First-principles data

Calculations on vanadium(IV) telluride in P-6m2, no. 187 with LDA (VWN) yield a total magnetic moment per atom of 0.29 Bohr magnetons per atom.

Calculations on ordered ZrSe0.75S0.25 in I4mm, no. 107 with vdW-DF3-opt1 yield an average volume per atom of 19.3 Å³ per atom.

With SevenNet-0 (machine-learned potential), we obtain for barium palladium platinum phosphide (Ba8PdPtP2) in C2/m, no. 12 a formation energy per atom of -0.81 eV atom⁻¹.

Calculations on ordered Na1.75Li0.25O in Imm2, no. 44 with MACE-MPA-0+D3(BJ) (machine-learned potential) yield an average volume per atom of 15.1 Å³ per atom.

With mBEEF, we obtain for lithium strontium telluride (Li2SrTe2) in P-3m1, no. 164 an average volume per atom of 28.7 Å³ per atom.

With SG4, we obtain for ordered GaP0.8Sb0.2 in R3m, no. 160 (under 1.5 GPa) an average volume per atom of 21.1 Å³ per atom.

Calculations on cadmium mercury zinc sulfide (Cd2Hg2ZnS5) in R3m, no. 160 ((0001) plane strained biaxially by +1.5%, remaining dimensions unchanged) with HSE06 yield a theoretical band-gap energy of 1.12 eV.

Calculations on Li5NBr2 in Immm, no. 71 with TASK yield a theoretical band-gap energy of 4.18 eV.

With LDA, we obtain for the Lu-Cu-Al compound LuCuAl in P63/mmc, no. 194 an average volume per atom of 17.4 Å³ per atom.

Calculations on ε-tricobalt nitride with PBEsol yield a lowest zone-center optical phonon frequency (negative if imaginary) of 147.9 cm^-1.

Calculations on RbCrTeS in Cm with HSE12 yield a max. Γ phonon freq. (computed cell) of 309.1 cm^-1 and a largest local magnetic moment (spin contribution) of 3.237 μB.

With PBEsol, we obtain for CdZn3TeSe3 in Pm a bulk modulus K of 57 GPa.

With LDA, we obtain for cadmium tin nitride in R-3m, no. 166 an average volume per atom of 12.5 Å³ per atom.

Calculations on disilver selenide in P-3m1, no. 164 with LDA yield an average DOS within approximately ±0.2 eV of the Fermi level of 0.303 states/eV per atom and an average Fermi velocity of 4.430 10⁵ m/s.

Calculations on gold indium silver antimonide (AuIn2Ag2Sb) in R-3m, no. 166 with PET-OMAD-S (machine-learned potential) yield an average volume per atom of 23.0 Å³ per atom.

With PET-OMAD-S (machine-learned potential), we obtain for high-temperature lanthanum orthoborate (remark: without LO-TO splitting) a maximum zone-center phonon frequency (no LO-TO splitting) of 1222 cm^-1.